trigonal SnSi₂ in P3m1, neutral silicon on the tin site (site 2 of 4), 36-atom cell, Sn-rich growth conditions | GGA-PBEsol | formation enthalpy: -0.43 eV
rhombohedral Li₄Rh₂HgSi in R3m, gallium replacing silicon, 1 in every 4 substituted | GGA-PBE (remark: doubtful: it includes the strain energy of another functional's geometry) | ΔE_sub: 0.35 eV
cubic Na₃CoO₃ in I-43m | GGA-PBE | lattice parameter a: 9.608 Å
monoclinic MgV₂O₆ (magnesium metavanadate) in C2/m, (110) surface plane, 6.5 Å thick film | GGA-PBE | ionization potential: 7.48 eV
monoclinic ordered Zr₀.₅Ti₀.₅SiO₄ in Pm, nitrogen replacing oxygen (site 5 of 6), 6.25% N substitution | r²SCAN | net spin magnetisation per cell: 1 μB | maximum local spin moment: 0.577 μB
triclinic In₂Ga₃Al₂As₇ in P1, neutral arsenic-site vacancy (next to 3 Al and 1 In), supercell size: 28 atoms | GGA-PBEsol (remark: doubtful) | net spin magnetisation per cell: 0.093 μB | maximum local spin moment: 0.008 μB
MgHgSeTe in Cm | r²SCAN | V/N: 31.0 Å³/atom
O1-CoO2 in P-3m1 | LDA (VWN) | mean carrier speed at the Fermi energy: 1.525 10⁵ m/s
zinc-blende aluminum monophosphide in F-43m, (110) surface plane, 11.7 Å thick film | PBE+D3 (remark: doubtful: it includes the strain energy of another functional's geometry) | surface energy: 1.10 J/m²
zinc-blende GaSb in F-43m, neutral Ga-on-Sb antisite, 32-atom cell, Sb-rich | PBE+D3 (remark: doubtful: it includes the strain energy of another functional's geometry) | formation enthalpy: 1.51 eV
CuPt-ordered InP₀.₅As₀.₅, (11-20) surface plane, 4.3 Å thick film | GGA-PBE | EA: 3.56 eV
monoclinic ordered Hf₀.₂₅Ti₀.₇₅Si₀.₇₅Ge₀.₂₅ in Pm, molybdenum replacing titanium (site 3 of 3), 1 in every 12 substituted | GGA-PBE | ΔE_sub: 1.26 eV